When MgIn3As3Te (#160) is calculated with r2SCAN+rVV10, the average volume per atom is 29.3 Å3/atom. When the (101) surface of MgZnAs4 (P2221) is calculated with DFT-r2SCAN, the surface formation energy is 0.59 J/m². We ran DFT-HSE06 on Mg2CdZn2S5 (magnesium cadmium zinc sulfide) (#25) (carriers: holes) (remark: or more) and found that its maximum effective mass of holes over all directions with the HSE06 hybrid functional is 50 mₑ. We ran r2SCAN+rVV10 on a (0001) slab of TlPa3O8 (thallium protactinium oxide) (#166) and found that its surface formation energy is 0.17 J/m². When TaRe24Al4 (I-43m) (no spin) is calculated with DFT-r2SCAN, the average volume per atom is 15.1 Å3/atom. We ran DFT-HSE06 on Na3AuAl4Si8O24 (#3) and found that its theoretical VBM–CBM gap is 4.44 eV. When Y2Co9Si (yttrium cobalt silicide) (#71) is calculated with DFT-r2SCAN, the average surface energy γ_avg of the Wulff particle is 1.93 J/m², the flatness of the Wulff construction is 1.01, the equilibrium crystal shape (ECS) elongation is 1.15, the particle sphericity from the Wulff construction is 0.96 and the ΔE_f (5 nm particle) is 0.026 eV atom⁻¹. When K8Sr8BiV7O32 (#1) is calculated with DFT-r2SCAN, the formation enthalpy is -2.72 eV atom⁻¹.